Computed values

According to DFT-LDA, monoclinic (P21/c) ZrO2 with Ce on 12.5% of cation sites, the dopants filling adjacent cation planes in turn, normal to the polar phase's b axis (fully relaxed Zr28Ce4O64 supercell) has an εr^S (static, mean) of 21.3, a smallest principal component of the clamped static dielectric tensor of 18.0, an intermediate principal static dielectric constant (strain-clamped) of 22.0 and a largest principal static εr at constant strain of 24.0.
According to DFT-LDA, perovskite-structured SrSnO3 (epitaxial (001) film at -3% misfit strain, I4/mcm symmetry, apc ≤ bpc, single-domain state at 0 K, strain held fixed) (remark: not checked against measurements) has a ⟨εs⟩ of 16.3, a static εr perpendicular to the film surface of 16.6, a static relative permittivity along the a axis of 16.1, a zero-frequency dielectric constant for E ∥ b of 16.1 and a static dielectric tensor component εcc of 16.6.
At the DFT-LDA level, tin-doped tetragonal HfO2 (P42/nmc) with 6.25% of cation sites taken by Sn and 1.56% of O sites empty without charge compensation (relaxed lattice parameters and positions (zero stress), one Hf30Sn2O63 SQS, no configurational averaging) (remark: the same calculation in r2SCAN+rVV10 missed its lab check; the tetragonal cell is distorted, and is tetragonal only on average) shows an εr^S (static, mean) of 34.2, a smallest principal component of the clamped static dielectric tensor of 20.5, an intermediate principal static dielectric constant (strain-clamped) of 38.5 and a largest principal static εr at constant strain of 43.7.
According to DFT (PBEsol), (Nd, Ta) co-doped rutile TiO2 with 1 Nd and 1 Ta on Ti sites in 8 formula units (lowest-energy arrangement identified, unstressed, P1, a ≤ b in the ideal rutile setting, single-domain constant-strain response at 0 K) (remark: the same calculation in r2SCAN+rVV10 missed its lab check; functionals give different forms of the rutile cell; functionals disagree over twofold along one direction; the cell is polar, so this may be a frozen ferroelectric's response; undoped rutile TiO2 comes out much too soft) has a ⟨εs⟩ of 37.2, a static relative permittivity along the a axis of 31.7, a zero-frequency dielectric constant for E ∥ b of 31.0 and a static dielectric tensor component εcc of 48.8.
According to DFT-LDA, monoclinic (P21/c) ZrO2 with Sr on 3.12% of the cation sites and compensating vacancies on 1.56% of the O sites (clamped to the polar phase's (001) plane at 0% biaxial strain, in its own lowest orientation, one quasi-random Zr31SrO63 cell) (remark: not checked against measurements) has an εr^S (static, mean) of 19.4, a clamped out-of-plane static dielectric constant with the long axis normal to the film and the 2-fold axis in-plane of 16.2, a tr(ε∞)/3 of 5.26, a smallest principal component of the clamped static dielectric tensor of 16.0, an intermediate principal static dielectric constant (strain-clamped) of 20.7 and a largest principal static εr at constant strain of 21.6.
At the r2SCAN meta-GGA level, monoclinic P21/c HfO2 co-doped with Lu (6.25%) and Ta (6.25%) on the cation sublattice (relaxed lattice parameters and positions (zero stress), one Hf28Lu2Ta2O64 SQS, no configurational averaging) shows an εr^S (static, mean) of 18.1, a smallest principal component of the clamped static dielectric tensor of 14.8, an intermediate principal static dielectric constant (strain-clamped) of 18.9 and a largest principal static εr at constant strain of 20.6.
At the r2SCAN meta-GGA level, tetragonal (P42/nmc) Hf0.5Zr0.5O2 with Si on 6.25% of the cation sites (clamped to the polar phase's (111) plane at -3% biaxial strain, in its own lowest orientation, one quasi-random Hf15Zr15Si2O64 cell) (remark: the same calculation in r2SCAN+rVV10 missed its lab check; the tetragonal cell is distorted, and is tetragonal only on average) shows an εr^S (static, mean) of 25.0, a static permittivity normal to the film at fixed strain, with its fourfold axis at about 55° to the film's normal of 20.8, a smallest principal component of the clamped static dielectric tensor of 18.7, an intermediate principal static dielectric constant (strain-clamped) of 21.2 and a largest principal static εr at constant strain of 35.2.
At the DFT-LDA level, cerium-doped Hf0.5Zr0.5O2, monoclinic P21/c polymorph, 3.12% cation-site doping (relaxed lattice parameters and positions (zero stress), one Zr16Hf15CeO64 SQS, no configurational averaging) shows an εr^S (static, mean) of 18.9, a smallest principal component of the clamped static dielectric tensor of 15.6, an intermediate principal static dielectric constant (strain-clamped) of 19.6 and a largest principal static εr at constant strain of 21.6.
At the r2SCAN+rVV10 with PBEsol's Born charges and ε∞ level, perovskite-phase SrTiO3 with Mg occupying 1 of the Sr sites in 4 formula units (stress-free, space group Pm, pseudocubic axes a ≤ b ≤ c, single domain at 0 K and fixed strain) (remark: this method missed its lab check; the cell is polar, so this may be a frozen ferroelectric's response; omits the quantum motion that keeps real SrTiO3 non-polar) shows a ⟨εs⟩ of 62.6, a static relative permittivity along the a axis of 58.0, a zero-frequency dielectric constant for E ∥ b of 106 and a static dielectric tensor component εcc of 24.2.
According to DFT-LDA, perovskite LaScO3 ((111) film at -2% biaxial strain, space group P21/c, pseudocubic axes a ≤ b ≤ c, single domain at 0 K and fixed strain) (remark: not checked against measurements) has a ⟨εs⟩ of 27.4, a static εr perpendicular to the film surface of 28.0, a static relative permittivity along the a axis of 27.3, a zero-frequency dielectric constant for E ∥ b of 27.4 and a static dielectric tensor component εcc of 27.4.
According to DFT (PBEsol), Gd,Ce-codoped m-Hf0.5Zr0.5O2 (P21/c), 12.5% Gd and 6.25% Ce per cation site, compensating V_O on 3.12% of O sites (relaxed lattice parameters and positions (zero stress), one Hf13Zr13Gd4Ce2O62 SQS, no configurational averaging) has an εr^S (static, mean) of 20.3, a smallest principal component of the clamped static dielectric tensor of 17.9, an intermediate principal static dielectric constant (strain-clamped) of 20.7 and a largest principal static εr at constant strain of 22.2.
According to DFT-LDA, perovskite SrZrO3 ((001) film at +2% biaxial strain, space group Pnma, pseudocubic axes a ≤ b, single domain at 0 K and fixed strain) (remark: not checked against measurements) has a ⟨εs⟩ of 39.7, a static εr perpendicular to the film surface of 30.7, a static relative permittivity along the a axis of 44.1, a zero-frequency dielectric constant for E ∥ b of 44.1 and a static dielectric tensor component εcc of 30.7.
According to HSE06 hybrid DFT, monoclinic (P21/c) Hf0.5Zr0.5O2 with Y on 3.12% of the cation sites, Ga on 3.12% of the cation sites and compensating vacancies on 1.56% of the O sites (stress-free, one quasi-random Hf15Zr15YGaO63 cell) has an εr^S (static, mean) of 18.1, a smallest principal component of the clamped static dielectric tensor of 15.9, an intermediate principal static dielectric constant (strain-clamped) of 18.6 and a largest principal static εr at constant strain of 19.8.
According to r2SCAN+rVV10 with PBEsol's Born charges and ε∞, Sc-doped anatase TiO2 with 1 Sc on the Ti sublattice and 1 H at interstitial sites per 8 f.u. (Cm symmetry, lowest in energy of the configurations tested, zero-stress cell, axes as in ideal anatase (a ≤ b), single domain at constant strain and 0 K) (remark: this method missed its lab check) has a ⟨εs⟩ of 43.2, a static relative permittivity along the a axis of 53.9, a zero-frequency dielectric constant for E ∥ b of 52.0 and a static dielectric tensor component εcc of 23.7.
At the r2SCAN meta-GGA level, germanium-doped monoclinic ZrO2, S.G. P21/c, 6.25% cation-site doping, 1.56% of O sites vacant and uncompensated (relaxed lattice parameters and positions (zero stress), one Zr30Ge2O63 SQS, no configurational averaging) (remark: not checked against measurements) shows an εr^S (static, mean) of 19.8, a tr(ε∞)/3 of 4.87, a smallest principal component of the clamped static dielectric tensor of 17.0, an intermediate principal static dielectric constant (strain-clamped) of 20.4 and a largest principal static εr at constant strain of 22.1.
According to DFT (PBEsol), perovskite-structured SrTiO3 ((001) film clamped to the lattice of SrMoO3, space group Ima2, pseudocubic axes a ≤ b, single domain at 0 K and fixed strain) (remark: the same calculation in r2SCAN+rVV10 missed its lab check; the cell is polar, so this may be a frozen ferroelectric's response; omits the quantum motion that keeps real SrTiO3 non-polar) has a ⟨εs⟩ of 104, a static εr perpendicular to the film surface of 145, a static relative permittivity along the a axis of 83.6, a zero-frequency dielectric constant for E ∥ b of 83.6 and a static dielectric tensor component εcc of 145.
According to r2SCAN+rVV10, monoclinic P21/c HfO2 co-doped with La (6.25%) and Nb (6.25%) on the cation sublattice (in-plane lattice fixed to the polar phase's (001) plane at 0% biaxial strain, most stable orientation of this phase, one Hf28La2Nb2O64 special quasirandom structure) (remark: not checked against measurements) has an εr^S (static, mean) of 19.2, a clamped out-of-plane static dielectric constant with the long axis normal to the film and the 2-fold axis in-plane of 15.9, a tr(ε∞)/3 of 4.73, a smallest principal component of the clamped static dielectric tensor of 15.5, an intermediate principal static dielectric constant (strain-clamped) of 20.7 and a largest principal static εr at constant strain of 21.5.
According to DFT (PBEsol), tetragonal (P42/nmc) ZrO2 with Ge on 6.25% of the cation sites (clamped to the polar phase's (111) plane at -2% biaxial strain, in its own lowest orientation, one quasi-random Zr30Ge2O64 cell) (remark: the same calculation in r2SCAN+rVV10 missed its lab check) has an εr^S (static, mean) of 48.1, a static permittivity normal to the film at fixed strain, with its fourfold axis at about 55° to the film's normal of 65.1, a smallest principal component of the clamped static dielectric tensor of 19.9, an intermediate principal static dielectric constant (strain-clamped) of 38.7 and a largest principal static εr at constant strain of 85.7.
According to r2SCAN+rVV10 with PBEsol's Born charges and ε∞, rutile-type TiO2 with 2 substitutional Sc on the Ti sublattice and 1 vacancy on the O sublattice per 8-formula-unit cell (most stable configuration found, (110)-oriented film, 0% in-plane biaxial strain, Imm2 symmetry, axes of the ideal rutile cell (a ≤ b), monodomain at 0 K and fixed strain) (remark: this method missed its lab check; for one orientation of the dopants; undoped rutile TiO2 comes out much too soft) has a ⟨εs⟩ of 38.0, a static εr perpendicular to the film surface of 19.1, a static relative permittivity along the a axis of 37.4, a zero-frequency dielectric constant for E ∥ b of 37.4 and a static dielectric tensor component εcc of 39.3.
According to r2SCAN meta-GGA, tetragonal (P42/nmc) Hf0.25Zr0.75O2 with uncompensated O vacancies on 3.12% of the O sites (relaxed lattice parameters and positions (zero stress), one Zr24Hf8O62 SQS, no configurational averaging) (remark: the same calculation in r2SCAN+rVV10 missed its lab check) has an εr^S (static, mean) of 61.9, a smallest principal component of the clamped static dielectric tensor of 18.2, an intermediate principal static dielectric constant (strain-clamped) of 82.4 and a largest principal static εr at constant strain of 85.0.
According to r2SCAN+rVV10, tetragonal (P42/nmc) HfO2 with uncompensated O vacancies on 3.12% of the O sites (clamping: polar-phase (111) plane at -2% biaxial strain, orientation: lowest in energy for this phase, cell: Hf32O62) (remark: this method missed its lab check; the tetragonal cell is distorted, and is tetragonal only on average) has an εr^S (static, mean) of 22.2, a static permittivity normal to the film at fixed strain, with its fourfold axis at about 55° to the film's normal of 18.5, a smallest principal component of the clamped static dielectric tensor of 15.9, an intermediate principal static dielectric constant (strain-clamped) of 21.2 and a largest principal static εr at constant strain of 29.4.
According to r2SCAN+rVV10 with PBEsol's Born charges and ε∞, perovskite-type SrTiO3 co-doped on the Ti sublattice with 1 Sc and 1 Nb per 8 formula units (most favorable arrangement found, cell and ions relaxed, space group P1, pseudo-cubic axes with a ≤ b ≤ c, monodomain fixed-strain response at 0 K) (remark: this method missed its lab check; a very soft mode makes the permittivity uncertain along one axis; functionals disagree over twofold along one direction; functionals give different space groups; the cell is polar, so this may be a frozen ferroelectric's response; omits the quantum motion that keeps real SrTiO3 non-polar) has a ⟨εs⟩ of 187, a static relative permittivity along the a axis of 79.2, a zero-frequency dielectric constant for E ∥ b of 249 and a static dielectric tensor component εcc of 232.
According to DFT (PBEsol), anatase TiO2 with 1 Nd for Ti and 1 interstitial H in 8 formula units (lowest arrangement found, stress-free, space group P1, the ideal anatase cell's axes a ≤ b, single domain at 0 K and fixed strain) (remark: the same calculation in r2SCAN+rVV10 missed its lab check; the cell is polar, so this may be a frozen ferroelectric's response) has a ⟨εs⟩ of 42.2, a static relative permittivity along the a axis of 36.6, a zero-frequency dielectric constant for E ∥ b of 63.3 and a static dielectric tensor component εcc of 26.6.
According to r2SCAN meta-GGA, O-deficient, Co-doped monoclinic HfO2 (P21/c), 9.38% of cation sites holding Co and 4.69% of O sites empty for charge neutrality (relaxed lattice parameters and positions (zero stress), one Hf29Co3O61 SQS, no configurational averaging) has an εr^S (static, mean) of 16.7, a smallest principal component of the clamped static dielectric tensor of 14.7, an intermediate principal static dielectric constant (strain-clamped) of 17.5 and a largest principal static εr at constant strain of 18.1.
According to r2SCAN+rVV10, O-deficient, Ba-doped monoclinic HfO2 (P21/c), 3.12% of cation sites holding Ba and 1.56% of O sites empty for charge neutrality (in-plane lattice fixed to the polar phase's (001) plane at +2% biaxial strain, most stable orientation of this phase, one Hf31BaO63 special quasirandom structure) (remark: not checked against measurements) has an εr^S (static, mean) of 17.5, an εzz(0) at fixed strain, z along the film normal, long and twofold axes perpendicular to z of 19.6, a tr(ε∞)/3 of 4.54, a smallest principal component of the clamped static dielectric tensor of 14.8, an intermediate principal static dielectric constant (strain-clamped) of 18.0 and a largest principal static εr at constant strain of 19.7.
According to HSE06 hybrid DFT, polar orthorhombic (Pca21) Hf0.25Zr0.75O2 with Ca on 3.12% of the cation sites and compensating vacancies on 1.56% of the O sites (relaxed lattice parameters and positions (zero stress), one Zr24Hf7CaO63 SQS, no configurational averaging) has an εr^S (static, mean) of 23.9, a long-axis (a) static dielectric constant, strain-clamped of 20.4, a b-axis static k value at fixed strain of 25.2 and a static dielectric constant along the polar c axis at fixed strain of 26.1.
According to r2SCAN meta-GGA, O-deficient, Y-doped monoclinic ZrO2 (P21/c), 6.25% of cation sites holding Y and 1.56% of O sites empty for charge neutrality (in-plane lattice fixed to the polar phase's (001) plane at -1% biaxial strain, most stable orientation of this phase, one Zr30Y2O63 special quasirandom structure) (remark: not checked against measurements) has an εr^S (static, mean) of 19.1, a clamped out-of-plane static dielectric constant with the long axis normal to the film and the 2-fold axis in-plane of 16.5, a tr(ε∞)/3 of 4.78, a smallest principal component of the clamped static dielectric tensor of 16.2, an intermediate principal static dielectric constant (strain-clamped) of 20.2 and a largest principal static εr at constant strain of 20.9.
At the r2SCAN meta-GGA level, tetragonal ZrO2 in P42/nmc with La at 3.12% and Y at 3.12% of the cation sites and O vacancies at 1.56% of the O sites for charge neutrality (relaxed lattice parameters and positions (zero stress), one Zr30LaYO63 SQS, no configurational averaging) (remark: the same calculation in r2SCAN+rVV10 missed its lab check) shows an εr^S (static, mean) of 53.2, a smallest principal component of the clamped static dielectric tensor of 20.9, an intermediate principal static dielectric constant (strain-clamped) of 61.4 and a largest principal static εr at constant strain of 77.4.
At the DFT (PBEsol) level, t-ZrO2:Gd (P42/nmc) with 6.25% Gd on the cation sublattice and 1.56% charge-compensating V_O on the O sublattice (in-plane lattice fixed to the polar phase's (111) plane at -2% biaxial strain, most stable orientation of this phase, one Zr30Gd2O63 special quasirandom structure) (remark: the same calculation in r2SCAN+rVV10 missed its lab check) shows an εr^S (static, mean) of 37.9, a static permittivity normal to the film at fixed strain, with its fourfold axis at about 55° to the film's normal of 43.6, a smallest principal component of the clamped static dielectric tensor of 22.2, an intermediate principal static dielectric constant (strain-clamped) of 39.0 and a largest principal static εr at constant strain of 52.5.
According to DFT (PBEsol), perovskite BaTiO3 ((001) film at +1% biaxial strain, space group Amm2, pseudocubic axes a ≤ b, single domain at 0 K and fixed strain) (remark: the same calculation in r2SCAN+rVV10 missed its lab check; a very soft mode makes the permittivity uncertain normal to the film; functionals disagree over twofold along one direction; the cell is polar, so this may be a frozen ferroelectric's response) has a ⟨εs⟩ of 340, a static εr perpendicular to the film surface of 950, a static relative permittivity along the a axis of 36.6, a zero-frequency dielectric constant for E ∥ b of 36.6 and a static dielectric tensor component εcc of 950.
According to DFT-LDA, t-ZrO2:Sc (P42/nmc) with 6.25% Sc on the cation sublattice and 1.56% charge-compensating V_O on the O sublattice (in-plane lattice fixed to the polar phase's (001) plane at +1% biaxial strain, most stable orientation of this phase, one Zr30Sc2O63 special quasirandom structure) (remark: the same calculation in r2SCAN+rVV10 missed its lab check; functionals disagree widely) has an εr^S (static, mean) of 52.1, a static relative permittivity perpendicular to the film plane, strain held fixed, 4-fold axis lying in the plane of 63.3, a smallest principal component of the clamped static dielectric tensor of 20.2, an intermediate principal static dielectric constant (strain-clamped) of 62.1 and a largest principal static εr at constant strain of 73.9.
According to r2SCAN+rVV10, polar orthorhombic (Pca21) ZrO2 with Lu on 6.25% of the cation sites and compensating vacancies on 1.56% of the O sites ((001) film, 0% biaxial strain, one Zr30Lu2O63 SQS) (remark: not checked against measurements) has an εr^S (static, mean) of 24.8, a κ along the surface normal of the film (static, fixed strain) of 27.4, a tr(ε∞)/3 of 4.98, a long-axis (a) static dielectric constant, strain-clamped of 21.0, a b-axis static k value at fixed strain of 26.1 and a static dielectric constant along the polar c axis at fixed strain of 27.4.